r2SCAN gives cubic CeS (#225) a shear modulus of 44.9 GPa, a Young's modulus of 112 GPa, a Poisson ratio of 0.25, a density of 5.84 g/cm³, a hydrostatic bulk modulus of 75.2 GPa and a universal anisotropy index of 2.0. In the lab, it shows a density of 5.98 g/cm³ (cubic) and a bulk modulus of 82 GPa (powder, isothermal, static compression).